Simulation summary

[r2SCAN + spin-orbit coupling] Sr2GeSe2S2 (Ama2), holes: Seebeck coefficient at 600 K (doping 1e+18 per cm³) = 711 μV/K, Seebeck coefficient at 600 K (doping 1e+19 per cm³) = 512 μV/K, Seebeck coefficient at 600 K (doping 1e+20 per cm³) = 316 μV/K, Seebeck coefficient at 600 K (doping 1e+21 per cm³) = 132 μV/K
[r2SCAN + spin-orbit coupling] BaAgGaF6 (P312), electrons: Seebeck coefficient at 600 K (doping 1e+18 per cm³) = -514 μV/K, Seebeck coefficient at 600 K (doping 1e+19 per cm³) = -318 μV/K, Seebeck coefficient at 600 K (doping 1e+20 per cm³) = -139 μV/K
[HSE06 + spin-orbit coupling] Ga1 Nb2 Rh2 Sb1 (I-42d), valence-band holes: Seebeck coefficient at 600 K (doping 1e+18 per cm³) = 592 μV/K, Seebeck coefficient at 600 K (doping 1e+19 per cm³) = 395 μV/K, Seebeck coefficient at 600 K (doping 1e+20 per cm³) = 210 μV/K, Seebeck coefficient at 600 K (doping 1e+21 per cm³) = 91 μV/K
[HSE06 + spin-orbit coupling] N2 W1 Zn1 (P63mc), n-type conduction: Seebeck coefficient at 600 K (doping 1e+18 per cm³) = -235 μV/K, Seebeck coefficient at 600 K (doping 1e+19 per cm³) = -398 μV/K, Seebeck coefficient at 600 K (doping 1e+20 per cm³) = -231 μV/K, Seebeck coefficient at 600 K (doping 1e+21 per cm³) = -88 μV/K